[MACE-MPA-0 (machine-learned potential)] Ga8N7P (Cm), neutral vacant N site (Va_N) (site 5 of 5), 32-atom host supercell, chemical potentials taken from the elemental phases: defect formation enthalpy ΔHf = 2.83 eV